Simulation summary

Within rev-vdW-DF2//r²SCAN+rVV10, AsH3 adsorbed on non-crystalline SiO2 with 4.1 surface OH groups per square nanometer (surface cell area 1.45 nm²) (remark: not checked against measurements; one patch of a glass that a learned potential made; the slab has a lower form) is found to have a molecular adsorption energy, E(surface + molecule) − E(surface) − E(molecule) of -0.40 eV.
RuO4 adsorbed on a full inhibitor layer of pivalic acid (bound by tBuCOOH + NH2* → C5H9O2* + NH3; 3.4 per nm²), less one molecule per cell, on amorphous Si3N4 with 4.3 NH2 and 4.3 NH per nm² (1.16 nm² cell) was studied in HSE06-D3(BJ)//r²SCAN+rVV10 (remark: not checked against measurements; one patch of a glass that a learned potential made; the slab has a lower form), where its molecular adsorption energy, E(surface + molecule) − E(surface) − E(molecule) equals -0.68 eV.
Within rev-vdW-DF2//r²SCAN+rVV10, MoOCl4 adsorbed on a full inhibitor layer of ethanol (bound by EtOH → C2H5O* + ½ H2; 5.9 per nm²) on bare Mo(110) surface (surface cell area 1.54 nm²) (remark: not checked against measurements; the adsorbed precursor is ionized, so this holds only at about one per cell) is found to have a molecular adsorption energy, E(surface + molecule) − E(surface) − E(molecule) of -2.41 eV.
Trimethylaluminium adsorbed on a full inhibitor layer of aniline (bound by aniline → C6H6N* + ½ H2; 1.9 per nm²) on bare Ru(0001) (1.57 nm² cell) was studied in optB88-vdW//r²SCAN+rVV10 (remark: not checked against measurements), where its molecular adsorption energy, E(surface + molecule) − E(surface) − E(molecule) equals -1.47 eV.
Within rev-vdW-DF2//r²SCAN+rVV10, (cyclopentadienyl)tris(dimethylamido)hafnium adsorbed on a full inhibitor layer of aniline (bound by aniline → C6H6N* + ½ H2; 2.0 per nm²) on bare W(110) surface (surface cell area 1.48 nm²) (remark: not checked against measurements; its electronic state is in doubt) is found to have a molecular adsorption energy, E(surface + molecule) − E(surface) − E(molecule) of -0.95 eV.
Within optB88-vdW//r²SCAN+rVV10, bis(cyclopentadienyl)ruthenium adsorbed on a full inhibitor layer of acetylacetone (enol) (bound by Hacac → C5H7O2* + ½ H2; 3.4 per nm²) on clean TiN(100) (surface cell area 1.78 nm²) (remark: not checked against measurements) is found to have a molecular adsorption energy, E(surface + molecule) − E(surface) − E(molecule) of -0.72 eV.
WF6 adsorbed on amorphous Al2O3 with 7.2 OH per nm² (1.11 nm² cell) was studied in HSE06-D3(BJ)//r²SCAN+rVV10 (remark: not checked against measurements; includes a surface proton's move; one patch of a glass that a learned potential made; the slab has a lower form), where its molecular adsorption energy, E(surface + molecule) − E(surface) − E(molecule) equals -1.86 eV.